At the GGA-PBEsol level, Pb6S2SeTe3 (C2/m) shows a volume of 29.8 Å³/atom. According to TM, MgHfZrAg (P4mm) has a reflectance at 589 nm of 61.42 %, a refractive index at 589 nm of 2.757, an extinction coefficient at 589 nm of 3.804, a refractive index at 193 nm of 1.166 and an extinction coefficient at 193 nm of 1.899. At the WC level, 1T-PdSe$_{2}$ (P$\bar{3}$m1) (uniaxially strained by +1.2% along [0001]) shows a density of states within about 0.2 eV of the Fermi level of 0.410 states/eV per atom and a mean Fermi velocity of 4.974 10⁵ m/s. At the MVS level, Mn2GeSe4 (I-42m) shows a calculated band gap of 1.62 eV. At the GGA-PBEsol level, Pd$_{4}$Ni$_{4}$Pt (I4/mmm) shows a density of states within about 0.2 eV of the Fermi level of 1.555 states/eV per atom, a spin polarisation near the Fermi level of -71.51 % and a largest spin moment on one atom of 0.797 μB. At the GGA-PBEsol level, Cu$_{2}$SO$_{3}$ (P2$_{1}$/c) shows a calculated band gap of 1.66 eV. At the MACE-MPA-0 (machine-learned potential) level, Y$_{3}$ScBi$_{4}$O$_{12}$ (Pm) (remark: without LO-TO splitting) shows a highest zone-center phonon frequency of 562 cm-1. At the rev-vdW-DF2 level, PbSi$_{4}$C (P3m1) shows a formation energy of 0.28 eV/atom. At the GGA-PBEsol level, Nb$_{2}$NiAs (P2$_{1}$/m) shows a bulk modulus of 211 GPa. According to r²SCAN, Ru$_{2}$Ir$_{9}$Co (P4/mmm) (-1.2% equibiaxial strain in (001)) (remark: doubtful) has a net magnetic moment of 0.19 μB/atom. At the r²SCAN level, BaAl$_{2}$Ga$_{2}$O$_{7}$ (P6$_{3}$/m) (4.5 GPa) shows a hole mass (harmonic mean over directions) of 2.203 m_e, a shear modulus (Hill average) of 83.12 GPa, a Young's modulus (Hill average) of 215.9 GPa, an elastic constant C11 of 286.7 GPa and an elastic constant C12 of 143.4 GPa. According to GGA-PBEsol, TaMnNiRh (I$\bar{4}$m2) has a longitudinal speed of sound in a polycrystal of 5.307 km/s, a transverse speed of sound in a polycrystal of 2.811 km/s and an elastic Debye temperature of 396.2 K. According to GLLB-SC, Zn$_{2}$SiO$_{4}$-II (7.5 GPa) has a calculated band gap of 5.48 eV. When Zn2SiO4 (willemite, R-3) at ambient pressure is measured, the band gap is 5.4 eV. According to HSEsol, Pt9AuSn2 (P4/mmm) (+3% biaxial strain in the (001) plane, other dimensions held) has a calculated band gap of 0.00 eV. According to DFT-LDA, ScNi2 (Fd-3m) (+1% uniaxial strain along [001]) has a density of states within about 0.2 eV of the Fermi level of 0.725 states/eV per atom. According to HSE, Mn$_{2}$Au$_{4}$Cu$_{3}$ (C2/m) has a density of states within about 0.2 eV of the Fermi level of 0.237 states/eV per atom, a spin polarisation near the Fermi level of -5.91 % and a largest spin moment on one atom of 4.493 μB.